Simulation summary

formula  system  theory  remark  result
a-SiO₂ surface with OH coverage of 4.1 nm⁻²  etch step (*O)2Si(OH)2 + HCOOH(g) → (*O)Si(OCHO)(OH)2 + *OH (HCOOH breaking the Si-O back bond; once the site has reacted with 1 H2O), four-coordinate Si site, Si-O = 1.61/1.63/1.63/1.63 Å in the initial state, 1.63 Å bond dissociates, 1.45 nm² periodic cell  transition-state theory on r2SCAN+rVV10  this method missed its lab check on barriers; one patch of a glass that a learned potential made; one site of one small amorphous model; the surface is metastable, as it has a lower form  log10 of the reaction rate per free site in s⁻¹ from the gas phase at 1 Torr and 250 °C -4.6; log10 of the reaction rate per free site in s⁻¹ from the gas phase at 1 Torr and 600 °C -2.4; log10 of the rate constant in s⁻¹ for passage from the adsorbed state through the TS at 25 °C -10.7; log10 of the rate constant in s⁻¹ for passage from the adsorbed state through the TS at 250 °C -0.9; log10 of the rate constant in s⁻¹ for passage from the adsorbed state through the TS at 600 °C 4.3
Si(100)-(2×1):Cl with one Cl on each dimer atom  etch step (*Si)SiCl3 + Cl(g) → *Si• + SiCl4(g) (Cl• breaking the last Si-Si back bond; once the site has reacted with 2 Cl2), in-plane supercell area: 1.18 nm2  transition-state theory on HSE06-D3(BJ)//r2SCAN+rVV10 with a ωB97M-V cluster correction  r2SCAN+rVV10 missed its lab check on barriers; includes the strain of a crowded layer; semilocal DFT tends to lower or remove radicals' barriers; without the halogen atom's spin-orbit coupling  log10 of the reaction rate per free site (s⁻¹) from the gas at 1 Torr and 25 °C -2.8; log10 of the reaction rate per free site (s⁻¹) from the gas at 1 Torr and 250 °C 0.3; log10 of the reaction rate per free site (s⁻¹) from the gas at 1 Torr and 600 °C 2.0
clean Si₀.₅Ge₀.₅(001)-(2×1) surface of a layer commensurate with the silicon lattice (−2.0% in-plane strain)  reaction SiH2Cl2(g) → SiHCl2* + H* (dissociative adsorption; SiHCl2 goes to the Si atom and H to the Ge atom) at the two atoms of one dimer (bare Si and bare Ge), 2.36 nm² simulation cell  transition-state theory on HSE06-D3(BJ)//r2SCAN+rVV10  r2SCAN+rVV10 missed its lab check on barriers; one random arrangement of the alloy  log10 of the reaction rate per free site in s⁻¹ from the gas at 1 Torr and 400 °C 1.8; log10 of the reaction rate per free site in s⁻¹ from the gas at 1 Torr and 600 °C 1.7; log10 of the reaction rate per free site in s⁻¹ from the gas at 1 Torr and 800 °C 1.7; log10 of the reaction rate per free site in s⁻¹ from the gas at 1 Torr and 1000 °C 1.8; common logarithm of the rate constant in s⁻¹ for the adsorbed reactant to cross the barrier at 400 °C 8.6; common logarithm of the rate constant in s⁻¹ for the adsorbed reactant to cross the barrier at 600 °C 9.4
β-Si3N4(0001) with 6.0 NH2 and 6.0 NH per nm²  reaction N-H* + GaMe3 → N-GaMe2* + CH4 (first ligand exchange), 1.50 nm² cell  transition-state theory on rev-vdW-DF2//r2SCAN+rVV10  r2SCAN+rVV10 missed its lab check on barriers  log10 of the reaction rate per free site in s⁻¹ from the gas at 1 Torr and 100 °C -6.1; log10 of the reaction rate per free site in s⁻¹ from the gas at 1 Torr and 200 °C -5.0; log10 of the reaction rate per free site in s⁻¹ from the gas at 1 Torr and 300 °C -4.3; log10 of the reaction rate per free site in s⁻¹ from the gas at 1 Torr and 400 °C -3.7; common logarithm of the rate constant in s⁻¹ for the adsorbed reactant to cross the barrier at 100 °C -3.5; common logarithm of the rate constant in s⁻¹ for the adsorbed reactant to cross the barrier at 200 °C -0.1